Calculated properties

Compound & Symmetry & Case & Functional & Remark & Result \\
\hline
NiAs-type MgTe & - & - & TASK & - & hole mass (harmonic mean over directions) 0.388 m_e \\
tetragonal Ba2NiGe2O7 & P-42_1m, tetragonal & - & PBEsol+DMFT & - & largest lasting moment of a d shell in the paramagnet 1.927 μB; largest instantaneous moment of a d shell 1.949 μB \\
tetragonal LiCa2RuO6 (lithium calcium ruthenium oxide) & I4/m, tetragonal & uniaxial strain ∥ [110]: +1.6% & AM05 & - & net magnetic moment 0.06 μB/atom \\
monoclinic B6As5Sb & Cm, monoclinic & - & LDA & - & calculated smallest direct gap 1.043 eV \\
Cu3Se2 & R32 & +3.6% biaxial strain in the (0001) plane & HSE12s & - & density of states within about 0.2 eV of the Fermi level 0.436 states/eV per atom \\
BeHgCuS3 & Imm2 & - & r2SCAN & - & formation energy -0.49 eV/atom \\
monoclinic Ru-Mo-Al-Co compound Ru2MoAl7Co & Cm, monoclinic & - & vdW-DF2 & - & volume 14.9 Å³/atom \\
cubic Re-Ir compound Re3Ir & Pm-3m, cubic & - & BEEF-vdW & - & volume 14.8 Å³/atom \\
tetragonal Mn-Ni-Bi compound MnNi2Bi & P4/mmm, tetragonal & - & r2SCAN & - & net magnetic moment 0.00 μB/atom \\
C5H8Cl8V2O5 & P21/c & - & rVV10 & - & lowest optical phonon at the zone centre (negative if imaginary) 24.46 cm⁻¹ \\
triclinic C6H4F4Br2Bi2 & P-1, triclinic & - & r2SCAN+D3(BJ) & - & formation energy -0.26 eV/atom \\
HfZrTa2NbC5 & Imm2 & +3% biaxial strain in the (001) plane & LAK & - & calculated band gap 0.00 eV \\
cubic Sr2TiOsO6 (strontium titanium osmium oxide) & Fm-3m, cubic & - & SCAN+rVV10 & - & formation energy -2.78 eV/atom \\
monoclinic Y-Ag-Ga compound YAgGa & C2/m, monoclinic & - & HSE06 & - & bulk modulus 79 GPa \\
monoclinic Ge4SeS3 & Pm, monoclinic & Pm-type order, 50% pairs of dissimilar atoms & LDA & doubtful: it includes the strain energy of another functional's geometry & energy relative to the Cm order -2.364 meV/atom \\
LaMnSbO6 & P312 & +2% biaxial strain in the (0001) plane, other dimensions held & rVV10+U & - & net magnetic moment 0.33 μB/atom \\
tetragonal Ti-Ir-Ga compound Ti5IrGa2 & I4/mmm, tetragonal & - & vdW-DF-C09 & - & calculated band gap 0.00 eV \\
orthorhombic GeSn3 & Pmmn, orthorhombic & - & HSE06 & - & calculated band gap 0.00 eV \\
rhombohedral RbRuF6 (rubidium ruthenium fluoride) & R-3m, rhombohedral & - & AM05 & - & largest spin moment on one atom 1.528 μB \\
monoclinic In4GaSb2As3 & Cm, monoclinic & ε_biax = +0.5% in the (100) plane & GAM & - & energy relative to the unstrained cell 0.350 meV/atom; mean in-plane stress, positive in tension 0.404 GPa \\
tetragonal SrMnAs (strontium manganese arsenide) & P4/nmm, tetragonal & at 4.5 GPa & PBEsol & - & elastic constant C13 40.74 GPa; elastic constant C33 27.50 GPa; elastic constant C44 38.40 GPa; largest spin moment on one atom 1.886 μB; Poisson's ratio (Hill average) 0.231; longitudinal speed of sound in a polycrystal 3.796 km/s \\
SrMg2Hg2 & I4/mmm & +2.4% biaxial strain in the (100) plane & r2SCAN & doubtful: the k-mesh, or the interpolation on it, may be too coarse & density of states within about 0.2 eV of the Fermi level 0.531 states/eV per atom; energy relative to the unstrained cell 1.351 meV/atom; mean in-plane stress, positive in tension 0.017 GPa \\
tetragonal Ti2RuNiP2 (titanium ruthenium nickel phosphide) & I-42d, tetragonal & - & HSE06 & - & volume 14.5 Å³/atom \\
Cr3Pt5 & P4/mmm & - & r2SCAN+rVV10 & - & net magnetic moment 1.21 μB/atom \\